First-principles data

Q: What does r2SCAN+rVV10 give for MoOCl4 adsorbed on TiN(111), with a full layer of O in the places of the next N, and H on one O in three (0.93 nm² cell) (remark: not checked against measurements; includes a rearrangement of the surface)?
A: The adsorption energy of the intact molecule, negative when bound is -1.99 eV.

Task: estimate the HSE06 on r2SCAN geometries result for an In atom (with a share of the trapped electrons; neighbours O at 2.14, 2.19, 2.19 and 2.36 Å; nearest metal Ga at 2.74 Å; 3.66 Å from the defect) at interstitial H (charge -1; as a hydroxyl; nearest metals In at 2.7 Å, In at 2.8 Å, In at 2.8 Å, Ga at 2.8 Å and Ga at 2.9 Å) in a-InGaZnO4 at a low density of 4.75 g/cm³ (remark: such values missed their lab check, which had only other elements; a learned potential made the glass; it may ionize in a larger cell; metals trap two of the electrons, and in HSE06 such forms are almost never as stable as charge +1; includes a lasting rearrangement of the glass).
Answer: C_Q (e²qQ/h) of ¹¹⁵In -211 MHz and electric-field-gradient (EFG) asymmetry η 0.49

Task: estimate the r²SCAN result for a Ga atom (neighbours O at 1.82, 1.84, 1.90 and 1.91 Å; nearest metal In at 3.17 Å; 2.36 Å from the defect) at interstitial H (charge +1; as a hydroxyl; nearest metals Ga at 2.4 Å, In at 2.7 Å, Ga at 3.0 Å, Ga at 3.0 Å and In at 3.1 Å) in a-In-Ga-O (cation ratio In:Ga = 1:1) (remark: not checked against measurements; a learned potential made the glass; without the cell's charged background, about 0.2 eV higher per unit of positive charge; with the core hole its sign may differ).
Answer: Ga 1s XPS binding energy shift (initial-state approximation) referenced to the mean of all Ga sites in the defect-free film 0.54 eV and Ga 1s binding energy shift in the initial-state approximation, relative to the same atom without the defect 0.48 eV

Task: estimate the HSE result for O vacancy in amorphous In–Ga–Zn–O with a cation ratio In:Ga:Zn of 1:2:1 (mean over samples, E_F = E_c, versus ½O2) (remark: a learned potential made the glass; not checked against measurements).
Answer: defect formation energy at the lowest-energy site, q = +2 2.38 eV and defect formation energy at the lowest-energy site, q = 0 2.53 eV

Task: estimate the scalar-relativistic r2SCAN result for an isolated system of one neutral argon atom and one neutral silver atom (lowest unrestricted SCF solution located).
Answer: N↑ − N↓ at 2 Å separation 1, N↑ − N↓ at 2.2 Å separation 1, N↑ − N↓ at 2.4 Å separation 1, N↑ − N↓ at 2.6 Å separation 1, N↑ − N↓ at 2.8 Å separation 1 and N↑ − N↓ at 3 Å separation 1

Task: estimate the GGA-PBEsol result for a 5-atom Cu cluster on bare InP(110) (unreacted with the surface) (remark: the same calculation in r2SCAN+rVV10 missed its lab check; may include a change of the surface itself; an atom lies within the surface; rests on an intact structure that is metastable against reacting with the surface).
Answer: energy of the heaped or upright form less the flat-lying form -0.42 eV

Task: estimate the rev-vdW-DF2 result for the reaction Sc(Me-amd)2* → Sc(CH3NC(CH3)NCH2)(Me-amd)* + H* on Al/Sc-terminated Al3Sc(111) (Me-amd: N,N'-dimethylacetamidinate).
Answer: d(C–H) at the transition state for the bond being cleaved 1.79 angstrom, magnitude of the TS imaginary frequency with the slab atoms held fixed 731 cm^-1, net QTAIM charge on the adsorbate in the transition state -0.20 e and ΔE_ZPE‡ for the forward reaction -0.21 eV

Q: What does r2SCAN+rVV10 give for one Sn atom on free-standing monolayer 1H-MoSe2 with one Se vacancy in the upper face (remark: this method missed its lab check)?
A: The −ΔE_ads at the most stable site, relative to the free atom is 3.55 eV, the energy at the top of the pass-through barrier, relative to the atom far from the sheet is 2.29 eV, the energy of the Sn atom at its global minimum site, bulk Sn as reference is -0.16 eV, the saddle-point energy for Sn permeation through the sheet, relative to bulk Sn is 5.68 eV, the energy of the most strongly bound site measured from the adatom state on the pristine sheet is -2.43 eV and the relative energy of the pass-through transition state (zero: adatom on pristine sheet) is 3.41 eV.

Q: What does ωB97M-V/C-PCM//B3LYP-D4 give for water-induced rupture of the Ge–Ge bond in the model germanium cluster GeH2(GeH3)-GeH3 with the aid of HF in aqueous medium (extra explicit H2O: 3, etchant: 1 mol/L, pathway: direct, no adduct) (remark: this method missed its lab check)?
A: The reactant-complex free energy at 25 °C, referenced to the free reactants is 50.0 kJ/mol, the Gibbs energy of the transition state relative to the separated reactants (Ge-O forms, Ge-Ge breaks and H transfer, 25 °C) is 182.4 kJ/mol and the free energy of the product complex with respect to the isolated reactants at 25 °C is 55.3 kJ/mol.

Task: estimate the a collision-limit estimate on r2SCAN-D4//PBE0-D3(BJ) with Lindemann falloff result for the gas-phase reaction Al(CH3CH(CH2)CH3)2(acac) → Al(CH3CH(CH2)CH3)2 + acac (acac: acetylacetonate) (remark: not checked against measurements).
Answer: log10 of the upper limit to the rate constant in s⁻¹ at 300 °C in 100 Pa of N2 -29.1

Q: What does r2SCAN+rVV10 give for tricarbonyl(1,3-cyclohexadiene)ruthenium adsorbed on amorphous SiO2 with 2.1 OSiMe3 and 2.1 OH per nm² (molecularly adsorbed at 0.69 per nm²) (remark: one small patch, and a learned potential made the glass; the surface is metastable, as it has a lower form)?
A: The shortest adsorbate-surface H(ads)···O(surf) contact (non-bonded) is 2.43 angstrom and the largest adsorption-induced change in Ru-C bond length is -0.010 angstrom.

Task: estimate the rev-vdW-DF2 with HSE06 band edges result for F incorporated on the Se sublattice in 2H-molybdenum diselenide (using elemental reference phases for the atomic chemical potentials) (remark: not checked against measurements).
Answer: formation energy ΔE_f with the Fermi level at the center of the bandgap -0.71 eV and stable charge state q at midgap E_F 1 e

Task: estimate the harmonic transition-state theory on RPBE//rev-vdW-DF2 result for the reaction Al(C2H5)2(dmap)* → Al(C2H5)(dmap)* + C2H5* on Al/Ni-terminated NiAl(110) (dmap: 1-dimethylamino-2-propoxide).
Answer: log10 k_b (s⁻¹ per site, unit coverages) at 300 °C 5.7 and log10 of the reactive sticking probability at 300 °C -12.3

Task: estimate the RPBE//r2SCAN+rVV10 result for the removal of one surface atom as H2O(g) on hydroxylated (001) surface of anatase TiO2, carrying 4.7 terminal OH per nm², with 0.8 HCl per nm² adsorbed (1.28 nm² surface cell) (remark: not checked against measurements; a rebuilt layer, which a real surface needn't reach; an upper bound).
Answer: E_removal (easiest site found, any ligands from the surface) 0.16 eV

Task: estimate the HSE06-D3//r2SCAN+rVV10 result for hexafluoroacetylacetone (enol) adsorbed on bare monoclinic ZrO2(-111) (coverage 0.75 per nm², reacted: split into C5HO2F6 (on Zr) and H (on O), 1 O-H bond opened) (remark: not checked against measurements; other products may be lower).
Answer: adsorption energy with surface reaction, referenced to the gas-phase molecule (exothermic negative) -2.67 eV

Q: What does PBE0-D3(BJ)/SMD//B3LYP-D4 give for the conversion of HCl and Ge(OH)2(SiH3)2 to GeCl(OH)2(SiH3) and SiH4 in an aqueous medium (undissociated solutes at 1 mol L⁻¹ in pure water, no explicit solvent molecules) (remark: checked against only a few measurements)?
A: The reaction Gibbs energy Δ_rG at 25 °C is -69.8 kJ/mol.